Calculated properties

formula, space group, case, functional, remark, total magnetic moment in charge state +1 [μB]
HfZrO4, Pc, "Sr replacing Hf (Sr_Hf), ordered alloy structure", HSE, the host may rearrange around Sr_Hf(+1), 1